DFT results

With MS2, we obtain for K2WCl6 (Fm-3m) a density of states within about 0.4 eV of the Fermi level of 0.811 states/eV per atom.
With DFT (r2SCAN), we obtain for Pb substituting for Ag in AgAl4 (P-6m2) (25% Pb) (remark: doubtful) a density of states within about 0.4 eV of the Fermi level of 0.358 states/eV per atom.
Calculations on a sheet of SnZrTe10 with DFT-PBE yield a density of states within about 0.4 eV of the Fermi level of 0.403 states/eV per atom.
Calculations on a P dopant on an O site (6-fold site) in rhombohedral Fe3Li3TeO8 (R-3m) (x_P = 12.5%) with DFT (r2SCAN) yield a density of states within about 0.4 eV of the Fermi level of 0.263 states/eV per atom, a spin polarisation near the Fermi level of -13.49 %, a net spin moment of the cell of 9.934 μB and a largest spin moment on one atom of 3.177 μB.
With DFT-PBE, we obtain for triclinic ordered W0.5Mo0.5Si2 (P-1) a density of states within about 0.4 eV of the Fermi level of 0.126 states/eV per atom.
With DFT-PBEsol, we obtain for a neutral C vacancy defect (next to 3 Si and 1 Sn) in trigonal GeSi3C3Sn (P3m1) (32-atom supercell) a density of states within about 0.4 eV of the Fermi level of 0.201 states/eV per atom.
With DFT-PBE, we obtain for HfTiN (Cmmm) a density of states within about 0.4 eV of the Fermi level of 0.487 states/eV per atom.
With vdW-DF, we obtain for a Si dopant on a P site (4-fold site) in rhombohedral InBP2 (R3m) (1/14 substitution) a density of states within about 0.4 eV of the Fermi level of 0.163 states/eV per atom.
With LAK, we obtain for a neutral Te vacancy defect in trigonal Hf2SSe2Te (P3m1) (+1.2% biaxial strain in the (0001) plane of the ordered structure, 24-atom supercell) (remark: doubtful) a density of states within about 0.4 eV of the Fermi level of 0.289 states/eV per atom.
Calculations on a neutral Hf vacancy defect in rhombohedral NbHfCN (R3m) (28-atom supercell) with DFT-PBEsol yield a density of states within about 0.4 eV of the Fermi level of 0.256 states/eV per atom.
Calculations on hexagonal V2TaN3 (P-6m2) with DFT (LDA) yield a density of states within about 0.4 eV of the Fermi level of 0.178 states/eV per atom.
With DFT-PBE, we obtain for monoclinic titanium aluminide (C2/m) a density of states within about 0.4 eV of the Fermi level of 0.674 states/eV per atom.
Calculations on an In dopant on a Cu site in tetragonal Cr2CuSe4 (I41/amd) (1/4 substitution) with DFT-PBE yield a density of states within about 0.4 eV of the Fermi level of 0.259 states/eV per atom, a spin polarisation near the Fermi level of 71.11 %, a net spin moment of the cell of 22.14 μB and a largest spin moment on one atom of 2.924 μB.
Calculations on hexagonal Al6ThLu (P-6m2) with DFT (r2SCAN) yield a density of states within about 0.4 eV of the Fermi level of 0.286 states/eV per atom.
Calculations on a P dopant on a C site (next to 3 Nb and 3 Zr) in rhombohedral Nb3ZrC4 (R-3m) (x_P = 25%) with DFT-PBEsol yield a density of states within about 0.4 eV of the Fermi level of 0.408 states/eV per atom.
With r²SCAN+SOC, we obtain for a neutral Zr-on-Hf antisite in HfZrCO (R3m) (28-atom cell) a density of states within about 0.4 eV of the Fermi level of 0.277 states/eV per atom.